Computed values

[r²SCAN] HfVW (Imma, No. 74): formation energy = -0.10 eV/atom
[r2SCAN+U] Ni3PoO6 (R3): formation energy = -1.07 eV/atom
[r2SCAN+rVV10] Sr4Sb2O (P2_1/m, No. 11): formation energy = -1.74 eV/atom
[r²SCAN] BaSr10Ca2 (Fmmm, No. 69): formation energy = 0.05 eV/atom
[r2SCAN+U+rVV10] Li2TlMnBr6 (R-3, No. 148): formation energy = -1.24 eV/atom
[r2SCAN+rVV10] Bi2ZrS5 (Cmcm, No. 63): formation energy = -0.84 eV/atom
[r²SCAN] Lu3Cu4Ge4 (Immm, No. 71): formation energy = -0.64 eV/atom
[r2SCAN+rVV10] KNaAuP (P2_1/m, No. 11): formation energy = -0.54 eV/atom
[r²SCAN] AgNb2F11 (Ibam, No. 72): formation energy = -3.04 eV/atom
[r2SCAN+U] NaCrF4 (P2_1/c, No. 14): formation energy = -3.07 eV/atom
[r²SCAN] Sc3Pd2In4 (P-6, No. 174): formation energy = -0.72 eV/atom
[r2SCAN+U] Cu2NiO4 (C2/m): formation energy = -0.76 eV/atom
[r²SCAN] RbKGa2Pb2 (P4mm, No. 99): formation energy = -0.21 eV/atom
[r²SCAN] YW3B4 (Pmm2, No. 25): formation energy = -0.39 eV/atom
[r²SCAN] Co4GeN (C2/c, No. 15): formation energy = 0.12 eV/atom
[r2SCAN+rVV10] Mn4SnTe8 (R-3m): formation energy = -0.36 eV/atom
[r2SCAN+rVV10] C12H18NiO4 (P-1): formation energy = -0.33 eV/atom
[r²SCAN] Sr2AgAu3Sn4 (P-4m2, No. 115): formation energy = -0.54 eV/atom
[r2SCAN+rVV10] C4H10N12O2 (Cc, No. 9): formation energy = -0.01 eV/atom
[r²SCAN] Ti3C2S (P6_3/mmc, No. 194): formation energy = -1.28 eV/atom
[r2SCAN+rVV10] Cs2KHgBr5 (Cmc21): formation energy = -1.53 eV/atom
[r2SCAN+U+rVV10] RbHgFe2Cl8 (C2/m, No. 12): formation energy = -1.14 eV/atom
[r²SCAN] Nb2Co2InSb (I-42d): formation energy = -0.26 eV/atom
[r²SCAN] Sc4CSeS2 (P2/m, No. 10): formation energy = -1.75 eV/atom